Crystal & Space group & Case & Theory & Remark & Result & lab value \\
\hline
tetragonal Pt$_{5}$NiP (platinum nickel phosphide) & #123 & iron-for-nickel substitution, sublattice concentration 1/4 & PBEsol & doubtful & DOS within ~0.4 eV of E$_{F}$ 0.928 states/eV per atom; spin polarization P close to the Fermi level -11.78 %; largest atomic spin magnetic moment 3.377 μ_B & - \\
monoclinic CuHg$_{2}$InSe$_{4}$ (copper mercury indium selenide) & #8 & (010) surface plane, 8.4 Å thick layer & r²SCAN & - & E$_{vac}$ − E$_{CBM}$ 4.39 eV & - \\
CdHgTe2 & - & Ga substituting for Hg in a sheet, 1 in 8 & PBEsol & - & calculated width of the largest electronic gap close to E$_{F}$ 0.514 eV; calculated energy gap between occupied and unoccupied states 0.000 eV & - \\
monoclinic TiBrCl & #8 & - & SCAN & doubtful: it includes the strain energy of another functional's geometry & TiCl$_{2}$–TiBr$_{2}$ mixing energy (R3m endmembers as reference) 5.657 meV atom⁻¹ & - \\
tetragonal Ir$_{3}$CuZn$_{4}$ intermetallic & #139 & - & r²SCAN & - & formation energy from the elements -0.20 eV per atom & - \\
rhombohedral RaB$_{2}$SnO$_{6}$ & #148 & phosphorus-for-oxygen substitution, sublattice concentration 1/18 & HSE06 & - & unit cell dimension a 5.117 Å; unit-cell parameter c 18.52 Å; average nearest-neighbor distance at the doped site 1.908 Å; volume change per atom 4.900 % & - \\
In4GaP5 & I-4 & neutral H interstitial, 30-atom cell & PBEsol & - & calculated width of the largest electronic gap close to E$_{F}$ 0.768 eV; calculated energy gap between occupied and unoccupied states 0.000 eV & undoped Ga0.2In0.8P (alloy, F-43m): band gap = 1.54 eV (single crystal, 300 K, direct, absorption) \\
tetragonal MnCoNi$_{2}$ intermetallic & #139 & - & N12 & - & net magnetic moment μ 1.19 μ_B/atom & - \\